{"compound": "B₇N₄Sb₃", "space_group": "I-4m2", "method": "optB88-vdW", "density of states within about 0.4 eV of the Fermi energy [states/eV per atom]": 0.199}
{"compound": "Ti4TaNbMo6", "space_group": "Cm", "method": "r2SCAN+rVV10", "density of states within about 0.4 eV of the Fermi energy [states/eV per atom]": 0.865}
{"compound": "Ba2NiGe", "space_group": "Cm", "method": "LDA", "density of states within about 0.4 eV of the Fermi energy [states/eV per atom]": 0.834}
{"compound": "W2GeSi3", "space_group": "P4/nmm", "method": "HSE", "density of states within about 0.4 eV of the Fermi energy [states/eV per atom]": 0.083}
{"compound": "Zr3AuZn2", "space_group": "P4/mmm", "method": "GGA-PBEsol", "density of states within about 0.4 eV of the Fermi energy [states/eV per atom]": 0.800, "maximum zone-centre vibrational frequency of the computational cell [cm^-1]": 246.6}
{"compound": "YCo2GeAs", "space_group": "Fmm2", "method": "r2SCAN+rVV10", "density of states within about 0.4 eV of the Fermi energy [states/eV per atom]": 0.495, "spin polarization near E_F [%]": -0.10, "largest single-site spin moment (m_max) [μB]": 0.861}
{"compound": "4Hb-tantalum disulfide", "space_group": "P6₃/mmc", "system": "+0.5% biaxial strain in the (0001) plane", "method": "HSE06+D3(BJ)", "density of states within about 0.4 eV of the Fermi energy [states/eV per atom]": 0.411, "ΔE vs. the undeformed cell [meV atom⁻¹]": 0.771, "average in-plane normal stress (+ tensile, − compressive) [GPa]": 1.368}
{"compound": "Lu3Bi2SbO6", "space_group": "C2/m", "method": "HSE", "remark": "doubtful", "density of states within about 0.4 eV of the Fermi energy [states/eV per atom]": 0.162}
{"compound": "TaW₂C₂", "space_group": "C2/m", "method": "r²SCAN", "density of states within about 0.4 eV of the Fermi energy [states/eV per atom]": 0.380, "maximum zone-centre vibrational frequency of the computational cell [cm^-1]": 691.1}
{"compound": "V₃AlC₂", "space_group": "P6₃/mmc", "method": "optB86b-vdW", "density of states within about 0.4 eV of the Fermi energy [states/eV per atom]": 0.519}
{"compound": "Ca₂Rh₃Cu₂B₄", "space_group": "Fmmm", "method": "r2SCAN+rVV10", "density of states within about 0.4 eV of the Fermi energy [states/eV per atom]": 0.346}
{"compound": "TaSeS", "space_group": "P2/m", "system": "on the lattice of PtSeS", "method": "LDA", "density of states within about 0.4 eV of the Fermi energy [states/eV per atom]": 0.624}
{"compound": "SrZnIn", "space_group": "C2/m", "method": "BEEF-vdW", "density of states within about 0.4 eV of the Fermi energy [states/eV per atom]": 0.538}
{"compound": "NbMoAl10", "space_group": "P312", "method": "HSE", "density of states within about 0.4 eV of the Fermi energy [states/eV per atom]": 0.255}
{"compound": "SrCaSb4", "space_group": "P-1", "system": "+0.5% biaxial strain in the (001) plane", "method": "r2SCAN+rVV10", "remark": "doubtful", "density of states within about 0.4 eV of the Fermi energy [states/eV per atom]": 0.253}
{"compound": "Ti2WMoS2Se6", "space_group": "Pmm2", "system": "+1% biaxial strain in the (010) plane", "method": "HSE06+D3(BJ)", "density of states within about 0.4 eV of the Fermi energy [states/eV per atom]": 0.272, "ΔE vs. the undeformed cell [meV atom⁻¹]": 2.637, "average in-plane normal stress (+ tensile, − compressive) [GPa]": 2.227}